Computed values

Calculations on a neutral Cu-site vacancy (VCu) (site 1 of 4) in Cu₈In₃Sn [Cm] (36-site supercell) with DFT-r2SCAN yield a DOS within ~0.4 eV of EF of 0.233 states/eV per atom.
With DFT (LDA), we obtain for Al on the Ga site (AlGa) in D019 PuGa₃ (1-in-18 replacement) (remark: not the ground state) a DOS within ~0.4 eV of EF of 1.818 states/eV per atom, a spin polarization near the Fermi level of 75.69 %, a total magnetic moment per cell of 31.68 μB and a largest atomic spin magnetic moment of 4.782 μB.
Calculations on Hf₂TaS₃Se₃ [R3] with r²SCAN-L yield a DOS within ~0.2 eV of EF of 0.422 states/eV per atom.
With rVV10, we obtain for a substitutional Mo dopant (MoSe) in gray Se (doped with 1.85% molybdenum) a total magnetic moment per cell of 2 μB and a largest atomic spin magnetic moment of 1.149 μB.
Calculations on Zn on the As site (ZnAs) in Ag₂AlAsS₄ [P1] (1-in-4 replacement) with DFT-HSE06 (remark: doubtful: it includes the strain energy of another functional's geometry) yield a substitution energy of -1.47 eV.
With DFT-HSE06, we obtain for Rb₂PdP₂(100) surface [Cmcm] (13.0 Å thin film) a conduction band minimum below the vacuum level of 1.75 eV.
Calculations on CaY₂Ag₆ [P6/mmm] with PET-OMat-S (machine-learned potential) yield a volume per atom of 22.8 Å³/atom.
With DFT-r2SCAN, we obtain for S on the Te site (STe) in Na₃TeH [P6₃/mmc] (1-in-6 replacement) an a-axis length of 6.578 Å, a lattice constant c of 5.443 Å, a mean dopant–neighbour distance over the 12 closest atoms of 3.242 Å and a change in cell volume per atom of -3.279 %.
Calculations on TiMnCoGe(110) surface [F4̄3m] (8.1 Å thin film) with optPBE-vdW yield a workfunction of 4.51 eV.
Calculations on Ge₅Si [P2₁] with PET-OMAD-S (machine-learned potential) yield a formation energy of 0.13 eV atom⁻¹.
Calculations on a neutral P-site vacancy (VP) in In₆P₂As₃Sb [P2/m] (24-atom supercell, referenced to the pure elements) with PET-OMAD-S (machine-learned potential) yield an E_form of 0.22 eV.
Calculations on Mg₄VO₅(001) surface [I4/m] (4.2 Å thin film) with N12-SX (remark: not the ground state) yield a largest atomic spin magnetic moment of 2.618 μB.
With DFT-HSE06, we obtain for Ta₂WMoC₄ [P3m1] a calculated band gap of 0.00 eV.
Calculations on Y4Au3Zn [Pmm2] with DFT-r2SCAN yield an a-axis length of 3.729 Å, a lattice parameter b of 4.602 Å and a lattice constant c of 11.05 Å.
Calculations on IrB(112̄0) surface [P6̄m2] (4.5 Å thin film) with SevenNet-0 (machine-learned potential) yield a surface energy σ of 1.53 J/m^2.
Calculations on BeCu₂Br₄ [I4̄2m] with DFT-HSE06 yield an electron band mass of 0.29 m0.
Calculations on La₂PtSn₂ [C2/m] with PET-OMAD-S (machine-learned potential) yield a lowest zone-center optical phonon frequency (negative if imaginary) of 45.36 1/cm.
Calculations on the (110) surface of CsCl2 [I4/mmm] (10.0 Å film) with DFT (LDA) (remark: doubtful: it includes the strain energy of another functional's geometry) yield a surface energy σ of 0.12 J/m^2.
Calculations on Co₃Ag(112̄0) surface [P6̄m2] (7.7 Å thin film) with DFT-PBEsol yield a workfunction of 4.36 eV.
With SevenNet-0 (machine-learned potential), we obtain for Hf2CuGe2 [C2/m] a volume per atom of 17.0 Å³/atom.
With DFT-r2SCAN, we obtain for Hf₃TaRh₂(110) surface [P4/mmm] (4.6 Å thin film) a DOS within ~0.2 eV of EF of 0.794 states/eV per atom.
With MACE-MPA-0 (machine-learned potential), we obtain for neutral interstitial H (Hᵢ) in CsUTiTe₅ [Pmma] (32-atom supercell, referenced to the pure elements) an E_form of 0.68 eV.
Calculations on a neutral Hf-site vacancy (VHf) (site 1 of 4) in Hf₄SSe₃Te₄ [Pm] (24-atom supercell, referenced to the pure elements) with r²SCAN+D3(BJ) yield an E_form of 5.01 eV.
Calculations on ilmenite-type ZnGeO3 [R-3] with SevenNet-0 (machine-learned potential) yield a formation energy of -1.59 eV atom⁻¹.